Simulation summary

## TiRu2P3 (Pnma), no spin
r2SCAN+rVV10 results
formation energy: -0.8 eV/atom

## F<sub>8</sub>InTa (R-3m)
r2SCAN+rVV10 results
formation energy: -3.1 eV/atom

## Cu<sub>2</sub>HfMnS<sub>4</sub> (Pm)
r2SCAN+rVV10 results
formation energy: -1.0 eV/atom

## BeIrO<sub>6</sub>Sr<sub>2</sub> (Fm-3m)
DFT-r2SCAN results
formation energy: -2.1 eV/atom

## β-tricopper antimonide
r2SCAN+rVV10 results
formation energy: 0.2 eV/atom
measured: Cu3Sb (phase not stated): formation enthalpy -2.5 kcal/mol (298 K)

## Hf<sub>2</sub>NiO<sub>6</sub> (P-1)
r2SCAN+U results
formation energy: -2.7 eV/atom

## FeGeScSe<sub>5</sub> (P-1)
r2SCAN+rVV10 results
formation energy: -0.8 eV/atom

## As<sub>2</sub>ClCo<sub>2</sub>Li<sub>3</sub> (I4/mmm), spin-restricted
DFT-r2SCAN results
formation energy: -0.8 eV/atom

## ordered Ba<sub>0.5</sub>Ca<sub>0.5</sub>S (Pmmn)
DFT-r2SCAN results
formation energy: -2.4 eV/atom

## Cu3Sn (Pmma)
DFT-PBEsol results
formation energy: 0.1 eV/atom
measured: Cu3Sn (ε): formation enthalpy -33 kJ/mol (298 K)

## iron phosphate (P-1)
r2SCANh results
formation energy: -2.2 eV/atom
measured: FePO4 (phase not stated): formation enthalpy -1297 kJ/mol

## BiCdPt<sub>4</sub>Th<sub>4</sub> (P4/m)
DFT-r2SCAN results
formation energy: -1.1 eV/atom

## AlTc<sub>7</sub> (P-6m2), spin-restricted
DFT-r2SCAN results
formation energy: -0.1 eV/atom

## CaFe<sub>10</sub>O<sub>16</sub> (C222<sub>1</sub>)
r2SCAN+U results
formation energy: -1.8 eV/atom

## Sb<sub>2</sub>Se<sub>5</sub>W (P1)
r2SCAN+rVV10 results
formation energy: -0.4 eV/atom

## O<sub>4</sub>SSr<sub>2</sub>W (P4/mbm)
DFT-r2SCAN results
formation energy: -2.5 eV/atom